DFT results

ωB97M-V//ωB97X-D3(BJ) predicts that gaseous Zr(OH) (name: hydroxozirconium) has a Zr 5s contribution to the hole orbital after ionisation without geometry relaxation of 87 %, a Zr 4d contribution to the hole orbital after ionisation without geometry relaxation of 8 %, a vacated-MO fraction outside the free atoms' occupied AO shells (vertical ionization) of 4 % and an RMS radius of the vertically ionized orbital of 2.1 angstrom.